Calculated properties

| crystal | system | method | remark | transition level above valence band of orthorhombic HfO2 (+2/+1) [eV] |
|---|---|---|---|---|
| missing oxygen atom near the interface of o-HfO2(100) on a-SiO2 | 0.7 Å into the orthorhombic HfO2 from interface 1, at a site bonded to 2 Hf | r²SCAN | one site in one model; a lower state of another sort isn't counted; the same calculation in HSE06 missed its lab check | 3.59 |